WMoS2Se2 in No. 187, biaxially strained by -1.5% in the (0001) plane by DFT-LDA -> energy relative to the unstrained structure 7.611 meV atom⁻¹, mean in-plane stress σ_∥ (positive = tensile) -4.353 GPa
Ga3Al3P4As2 in No. 25, -1% uniaxial strain parallel to [010] by GFN1-xTB (tight binding) -> energy relative to the unstrained structure 0.691 meV atom⁻¹, uniaxial stress σ (positive in tension) -1.007 GPa
LiSbO2 in Pmma, +3% biaxial strain in the (001) plane by DFT-LDA (remark: doubtful: it relaxed to a cell whose proportions differ from the given one's by over 8%) -> energy relative to the unstrained structure 13.91 meV atom⁻¹, mean in-plane stress σ_∥ (positive = tensile) 5.771 GPa
β-tin nitride, biaxially strained by +1% in the (11-20) plane by DFT-LDA -> energy relative to the unstrained structure 1.996 meV atom⁻¹, mean in-plane stress σ_∥ (positive = tensile) 2.008 GPa
GaAl2As3 in No. 156, biaxially strained by -1% in the (11-20) plane by r2SCAN meta-GGA -> energy relative to the unstrained structure 2.474 meV atom⁻¹, mean in-plane stress σ_∥ (positive = tensile) -1.670 GPa
SnSSe in No. 12, -1% uniaxial strain parallel to [010] by PET-OMat-S+D3(BJ) (machine-learned potential) -> energy relative to the unstrained structure 0.706 meV atom⁻¹, uniaxial stress σ (positive in tension) -0.967 GPa
CdI2-type tin diselenide, under +1.8% shear between [1-100] and [0001] by PBEsol+D3 -> energy relative to the unstrained structure 0.258 meV atom⁻¹, τ 0.188 GPa
Ti5Al2C3 in R-3m, +3% biaxial strain in the (0001) plane, other dimensions held by PET-MAD-S 1.6 (machine-learned potential) -> energy relative to the unstrained structure 27.45 meV atom⁻¹, mean in-plane stress σ_∥ (positive = tensile) 10.62 GPa
δ-tungsten mononitride in No. 187, +0.8% uniaxial strain parallel to [1-100] by SevenNet-0 (machine-learned potential) -> energy relative to the unstrained structure 0.621 meV atom⁻¹, uniaxial stress σ (positive in tension) 2.393 GPa
rhombohedral perovskite potassium niobate, +1.6% equibiaxial strain in (0001), other strain components zero by DFT-LDA -> energy relative to the unstrained structure 7.925 meV atom⁻¹, mean in-plane stress σ_∥ (positive = tensile) 5.921 GPa
silver tantalate in No. 167, +4.5% [1-100] uniaxial strain, lateral dimensions fixed by SevenNet-0 (machine-learned potential) -> energy relative to the unstrained structure 16.33 meV atom⁻¹, uniaxial stress σ (positive in tension) 9.681 GPa
hexagonal-diamond germanium in No. 194, biaxially strained by -2% in the (0001) plane by GFN1-xTB (tight binding) -> energy relative to the unstrained structure 9.375 meV atom⁻¹, mean in-plane stress σ_∥ (positive = tensile) -3.171 GPa
Hf4NbN5 in No. 139, biaxially strained by +4.5% in the (001) plane by PET-OMat-S (machine-learned potential) -> energy relative to the unstrained structure 73.39 meV atom⁻¹, mean in-plane stress σ_∥ (positive = tensile) 20.56 GPa
La2Ti2O7 in Cmc21, -3.6% uniaxial strain along [010] by PET-OMat-S+D3(BJ) (machine-learned potential) -> energy relative to the unstrained structure 10.08 meV atom⁻¹, uniaxial stress σ (positive in tension) -7.102 GPa
Tl2TaNbO6 in P4/mmm, +3% uniaxial strain along [110], other dimensions held by r2SCAN meta-GGA (remark: doubtful: it includes the strain energy of another functional's geometry) -> energy relative to the unstrained structure 1.008 meV atom⁻¹
Zn2Cd2SeTe3 in No. 160, -3.6% equibiaxial strain in (0001), other strain components zero by Stillinger-Weber (force field) -> energy relative to the unstrained structure 28.77 meV atom⁻¹, mean in-plane stress σ_∥ (positive = tensile) -4.713 GPa